{"compound": "hexagonal HgO", "method": "LDA", "calculated E_g^dir [eV]": 1.267}
{"compound": "orthorhombic Lu2CoRu5B4", "space_group": "Cmmm", "system": "+2% biaxial strain parallel to (010)", "method": "LDA", "calculated band gap E_g [eV]": 0.00}
{"compound": "tetragonal CuFe2Co2Ni7", "space_group": "P-4m2", "system": "shear strain of +2.25% between the [110] and [001] directions", "method": "PBEsol", "average DOS within approximately ±0.4 eV of the Fermi level [states/eV per atom]": 0.992, "spin polarization near E_F [%]": -55.15, "maximum local spin moment [μB]": 2.632, "energy relative to the unstrained structure [meV per atom]": 2.559, "σ_shear [GPa]": 3.463}
{"compound": "8H-ZnS", "system": "+0.8% biaxial strain parallel to (0001)", "method": "PBE", "m_e* [m₀]": 0.17, "lab value": "unstrained ZnS (phase not stated): electron mass 0.28 m_e (300 K)"}
{"compound": "InAlAsP", "space_group": "Pmm2", "system": "-2% biaxial strain in the (001) plane", "method": "PBEsol", "cell volume per atom [Å³/atom]": 23.5}
{"compound": "rhombohedral TbAgMn6O8", "space_group": "R3", "method": "PBE+U", "cell volume per atom [Å³/atom]": 12.9}
{"compound": "InAl3PAs3", "space_group": "Pm", "method": "PBEsol", "shortest Al–X distance (X in the first shell) [Å]": 2.398, "longest Al bond length in the first coordination shell [Å]": 2.489}
{"compound": "ZrTa", "space_group": "Cmmm", "method": "PBEsol", "bulk modulus K [GPa]": 142}